Calculated properties

Compound; System; Functional; Remark; Result
a-In–Ga–Zn–O with cation ratio In:Ga:Zn = 3:2:1; "In atom (bonded to 5 O; 2.69 Å from the defect) at an O vacancy (charge +2; the missing O was bonded to 4 In; nearest metals In at 2.3 Å, In at 2.4 Å, In at 2.6 Å, In at 2.7 Å and Ga at 3.3 Å)"; r²SCAN; "such values missed their lab check, which had only other elements; a learned potential made the glass; the structure isn't a minimum in HSE06; the sign means little, as η is near 1"; "quadrupole coupling C_Q of ¹¹⁵In -278 MHz; field-gradient asymmetry η 0.97"
a-InGaO (In:Ga = 2:1); "In atom (bonded to 7 O; 2.85 Å from the defect) at interstitial H (charge +1; as a hydroxyl; nearest metals In at 2.5 Å, In at 2.5 Å, In at 2.6 Å, In at 2.9 Å and Ga at 3.0 Å)"; HSE06 on r2SCAN geometries; "such values missed their lab check, which had only other elements; a learned potential made the glass"; quadrupole coupling C_Q of ¹¹⁵In -165 MHz
a-InZnO (In:Zn = 2:1); In atom (bonded to 6 O at 2.09 to 2.44 Å), quenched structure 8, no defects; r²SCAN; "such values missed their lab check, which had only other elements; a learned potential made the glass"; "quadrupole coupling C_Q of ¹¹⁵In 271 MHz; field-gradient asymmetry η 0.24"
a-InZnO (In:Zn = 5:1); "In atom (bonded to 5 O; 2.97 Å from the defect) at interstitial H (charge -1; as H on metal; nearest metals In at 1.8 Å, In at 2.2 Å, In at 2.8 Å, In at 3.0 Å and In at 3.3 Å)"; LAK on r2SCAN geometries; "such values missed their lab check, which had only other elements; a learned potential made the glass; the structure isn't a minimum in HSE06; usually not the lowest form at this charge"; quadrupole coupling C_Q of ¹¹⁵In 154 MHz